[an optimally tuned hybrid (PBE-based, with a spin-orbit correction)] raspite (lead(II) tungstate) (space group No. 14): calculated excess of the least direct gap over the band gap, by the optimally tuned hybrid = 0.03 eV
[an optimally tuned hybrid (PBE-based, with a spin-orbit correction)] Mg3ZnSe4 (space group I-42m): calculated excess of the least direct gap over the band gap, by the optimally tuned hybrid = 0.00 eV
[an optimally tuned hybrid (PBE-based, with a spin-orbit correction)] PbHfO4 (space group No. 88): calculated excess of the least direct gap over the band gap, by the optimally tuned hybrid = 0.00 eV
[an optimally tuned hybrid (PBE-based, with a spin-orbit correction)] Cs2LiScI6 (space group No. 225): calculated excess of the least direct gap over the band gap, by the optimally tuned hybrid = 0.00 eV
[an optimally tuned hybrid (PBE-based, with a spin-orbit correction)] SnI2F2 (space group No. 146): calculated excess of the least direct gap over the band gap, by the optimally tuned hybrid = 0.05 eV